First-principles data

Formula  Space group  Theory  Result
Ba1 Ca1 O6 Ti2  P4mm, No. 99  DFT (PBE)  a-axis length 3.890 angstrom; cell length c 8.629 angstrom; ρ 4.693 g cm⁻³; nearest-neighbor distance averaged over all atoms 2.025 angstrom; minimum first-shell coordination distance d_min of Ba 2.751 angstrom; longest Ba bond length in the first coordination shell 2.800 angstrom
C4 Ni4 Pr1  P4₂/n, No. 86  DFT (PBE)  a-axis length 7.163 angstrom; cell length c 3.727 angstrom